First-principles data

Formula  Case  Method  Remark  Result
bare Ru(0001)  reaction Hf(MeCp)2Me2 → Hf(MeCp)Me2* + MeCp* (Hf(MeCp)2Me2 = dimethylbis(methylcyclopentadienyl)hafnium) at a full inhibitor layer of aniline (bound by aniline → C6H6N* + ½ H2; 1.9 per nm²), 1.57 nm² cell  optB88-vdW//r2SCAN+rVV10  not checked against measurements; from a constrained structure, not a true saddle; other bonds change too  transition-state energy (relative to the separated reactants) 0.49 eV; activation barrier (from the adsorbed state) 1.61 eV; shift of the transition-state energy by the inhibitor (inhibited less uninhibited surface, each at its best site) 2.52 eV
bare Cu(111)  reaction [C6H5FN]* + HfCl4 → Cl* + [C6H5FN]HfCl3 at a full inhibitor layer of FC6H4NH2 (bound by FC6H4NH2 → C6H5NF* + ½ H2; 5.4 per nm²), less one molecule per cell,, 1.48 nm² cell  optB88-vdW//r2SCAN+rVV10  not checked against measurements; a lower path may exist; from a constrained structure, not a true saddle; the top may be a constrained point on the way into the layer  transition-state energy (relative to the separated reactants) 0.99 eV
amorphous HfO2 with 6.7 OH per nm²  reaction O-H* + ZnEt2 → O-ZnEt* + C2H6 (ZnEt2 = diethylzinc) at a full inhibitor layer of butanethiol (bound by BuSH + OH* → C4H9S* + H2O; 3.3 per nm²), less one molecule per cell,, 1.19 nm² cell  r2SCAN+rVV10  not checked against measurements; one patch of a glass that a learned potential made  transition-state energy (relative to the separated reactants) -0.20 eV; activation barrier (from the adsorbed state) 0.57 eV; shift of the transition-state energy by the inhibitor (inhibited less uninhibited surface, each at its best site) 0.25 eV; reaction energy (from the separated reactants to the adsorbed products) -2.11 eV; reaction energy (from the separated reactants to the separated products) -1.71 eV
non-crystalline Si₃N₄ with 4.3 surface NH₂ and 4.3 surface NH per square nanometer  reaction N-[C6H12BO2]* + Ru(EtCp)2 → N-Ru(EtCp)* + [C6H12BO2]EtCp (Ru(EtCp)2 = bis(ethylcyclopentadienyl)ruthenium) at a full inhibitor layer of pinacolborane (bound by HBpin + H* → BC6H12O2* + H2; 1.7 per nm²), less one molecule per cell,, 1.16 nm² surface unit cell  ωB97M-V//r2SCAN+rVV10  not checked against measurements; from a constrained structure, not a true saddle; its edge-sharing tetrahedra may be unusually reactive; one patch of a glass that a learned potential made; the slab has a lower form  transition-state energy (relative to the separated reactants) 5.25 eV; activation barrier (from the adsorbed state) 6.54 eV
bare W(110) slab  reaction Al(iBu)3 → Al(iBu)2* + iBu* (Al(iBu)3 = triisobutylaluminium) at a full inhibitor layer of (dimethylamino)trimethylsilane (bound by SiMe3(NMe2) → SiC5H14N* + ½ H2; 2.0 per nm²), less one molecule per cell,, 1.48 nm² surface unit cell  r2SCAN+rVV10  not checked against measurements; from a constrained structure, not a true saddle  transition-state energy (relative to the separated reactants) -2.03 eV; shift of the transition-state energy by the inhibitor (inhibited less uninhibited surface, each at its best site) 1.00 eV
bare Mo(110) slab  reaction [C4H9S]* + Si(OH)(OtBu)3 → OH* + [C4H9S]Si(OtBu)3 (Si(OH)(OtBu)3 = tris(tert-butoxy)(hydroxy)silane) at a full inhibitor layer of butanethiol (bound by BuSH → C4H9S* + ½ H2; 5.9 per nm²), less one molecule per cell,, 1.54 nm² surface unit cell  r2SCAN+rVV10  not checked against measurements; a surface atom is drawn up, over an unknown barrier; from a constrained structure, not a true saddle  transition-state energy (relative to the separated reactants) 7.11 eV; activation barrier (from the adsorbed state) 7.88 eV
model of the native oxide film on cobalt, wurtzite CoO(0001) with bridging OH at a surface density of 5.7 nm⁻²  reaction O-[C3H9Si]* + HfCl4 → O-HfCl3* + [C3H9Si]Cl at a full inhibitor layer of (dimethylamino)trimethylsilane (bound by SiMe3(NMe2) + H* → SiC3H9* + C2H7N; 2.8 per nm²), less one molecule per cell,, 1.40 nm² surface unit cell  optB88-vdW//r2SCAN+rVV10  not checked against measurements; a higher saddle may lie on the way; from a constrained structure, not a true saddle; this method nearly closes the oxide's gap  transition-state energy (relative to the separated reactants) -1.01 eV; activation barrier (from the adsorbed state) 2.23 eV
amorphous SiO₂ with 4.1 OH/nm²  reaction O-H* + Ta(NtBu)(NMe2)3 → O-Ta(NHtBu)(NMe2)3* (Ta(NtBu)(NMe2)3 = (tert-butylimido)tris(dimethylamido)tantalum) at a full inhibitor layer of (dimethylamino)trimethylsilane (bound by SiMe3(NMe2) + H* → SiC3H9* + C2H7N; 2.8 per nm²), 1.45 nm² surface unit cell  r2SCAN+rVV10  not checked against measurements; one patch of a glass that a learned potential made; the slab has a lower form  transition-state energy (relative to the separated reactants) 1.64 eV; activation barrier (from the adsorbed state) 2.31 eV; reaction energy (from the separated reactants to the adsorbed products) 1.03 eV
bare TiN(100)  reaction [C6H9]* + RuO4 → [C6H9]O2RuO2* at a full inhibitor layer of 1-hexyne (bound by BuCCH → C6H9* + ½ H2; 5.6 per nm²), less one molecule per cell,, 1.78 nm² cell  r2SCAN+rVV10  not checked against measurements; an unconfirmed saddle; its electronic state is in doubt; other bonds change too  transition-state energy (relative to the separated reactants) -4.82 eV